Calculations on one Ca atom on free-standing monolayer 1H-WSe2 with one Se vacancy in the upper face with r2SCAN+rVV10 (remark: not checked against measurements) yield a through-sheet diffusion barrier from above, starting at the landing site of 6.19 eV and a crossing barrier from the lower face to the upper face, with the landed adatom as initial state of 4.44 eV.